Computed values

- monoclinic HfO2 in P2_1/c, #14, Zr_Hf-Ta_Hf complex, charge 0, spin 1/2, about C1 symmetry, nucleus: O with 1 Ta at 2.01 Å and 2 Hf at 2.08 to 2.13 Å, 2.01 Å from the atom with the most spin: r2SCAN on HSE06 geometries (remark: in a test radical the isotropic part was over 25% off the all-electron value) isotropic part of the ¹⁷O hyperfine tensor 1.02 MHz, ¹⁷O anisotropic hfi parameter (A∥ − a)/2 -2.62 MHz
- indium zinc oxide (amorphous, 1 In per 2 Zn), Zn atom (bonded to 4 O; 3.19 Å from the defect) at an O vacancy (charge +2; the missing O was bonded to 3 In and 1 Zn; nearest metals In at 2.2 Å, Zn at 2.2 Å, In at 2.5 Å, In at 2.5 Å and Zn at 3.2 Å): r2SCAN meta-GGA (remark: such values missed their lab check; a learned potential made the glass; includes a lasting rearrangement of the glass) ⁶⁷Zn NQCC (C_Q) -19.1 MHz, quadrupole asymmetry parameter η 0.40
- Co2Si in Pnma, antisite disorder, long-range order parameter 0.74, where 1 is ordered and 0 random, begun with parallel moments: LDA on PBEsol geometries (remark: any ferromagnetism of this host is weak, and may not be real) mean absolute value of the on-site magnetic moments m_i 0.31 μ_B, largest local magnetic moment magnitude 1.66 μ_B
- P substituting for Ru at the Σ7 (321)[-111] symmetric tilt grain boundary in CsCl-type RuAl, 3.0 solute atoms per nm²: LAK + Landauer transport (remark: the same calculation in r2SCAN missed its lab check on pure metals' clean boundaries; the solute changed the boundary's structure; may not be converged) ΔRA relative to the clean boundary 0.5 fΩ m², specific resistance (resistance × area) 1.68 fΩ m², average probability of electron reflection 69.6 %, Landauer conductance per unit area 0.4147 ×10¹⁵ S/m²
- Ge self-diffusion along the Σ9 (221)[1-10] symmetric tilt grain boundary in diamond-cubic Ge, charge 0: DFT (PBEsol) (remark: not checked against measurements; a filled level lies in the conduction band, so the defect's own charge may not be the cell's) activation energy in the easiest direction minus the bulk value 0.03 eV
- β-Ga2O3 in C2/m, #12, point defect Co_Ga, Ga site with O coordination number 6 and average bond distance 2.00 Å, supercell moment 2 μB for charge 0, 3 μB for charge -1, metastable atomic arrangement for charge 0: DD-r2SCAN (remark: a lower electronic state was found) E(0/-1) - E_VBM 2.52 eV, E_CBM - E(0/-1) 3.02 eV
- Ta4N5 in I4/m, H migration by the interstitial mechanism: PBEsol on rescaled r2SCAN geometries (remark: not checked against measurements) diffusion barrier along [001] without ZPE correction 2.03 eV, migration energy E_m along [001] including r2SCAN ZPE 1.95 eV
- one Re atom on free-standing monolayer 1T-HfSe2 with two Se vacancies, one in each face and as close as they can be, at the transition state for passing through: r2SCAN+rVV10 atom–sheet distance, measured from the sheet's mid-plane 0.86 Å, Re Bader charge -0.84 e, r_min(Re–Hf) 2.42 Å, r_min(Re–Se) 2.67 Å, deformation energy, E_def, of the 2D sheet 1.58 eV
- bare W(110) surface, one impact of a neutral 50 eV Ar atom, projectile launched 55° from the normal, aimed to miss one top-layer tungsten atom by 1.26 Å and another by 1.01 Å, 0 K substrate, taken when the projectile feels the strongest force: PBEsol on r2SCAN geometries (remark: not checked against measurements; one trajectory, not a mean) potential energy relative to the slab at rest and the projectile at infinity 16.45 eV
- hydroxylated α-Al2O3(0001) slab carrying 15.3 bridging OH groups per square nanometer of surface, C atom (bonded to N and 3 C) of intact adsorbed Ta(NtBu)(NMe2)3, 0.73 nm⁻² coverage: r2SCAN ΔSCF on r2SCAN+rVV10 geometries (remark: not checked against measurements) core-level C 1s binding-energy shift (relative to C bonded to N and 3 C in gaseous Ta(NtBu)(NMe2)3) -0.95 eV, initial-state part of the C 1s shift (relative to C bonded to N and 3 C in gaseous Ta(NtBu)(NMe2)3) -0.22 eV, final-state (screening) part of the C 1s shift (relative to C bonded to N and 3 C in gaseous Ta(NtBu)(NMe2)3) -0.73 eV
- Si(OH)3-OH(aq) hydrolysis via Si–O scission, no added explicit waters, c(etchant) = 1 mol dm⁻³, alternative associative mechanism, the lowest path found being another: DLPNO-CCSD(T)/CBS//B3LYP-D4 plus ωB97M-V/SMD solvation (remark: this method missed its lab check) maximum Gibbs energy rise from the reactants or any minimum to a later transition state at 25 °C 149.7 kJ/mol
- O vacancy capturing one H in amorphous In-Ge-O (In:Ge = 5:1), mean across sites, E_F at CBM, reservoirs ½O2 and ½H2: HSE06 hybrid DFT (remark: a learned potential made the glass; not checked against measurements) formation energy at charge +1 2.73 eV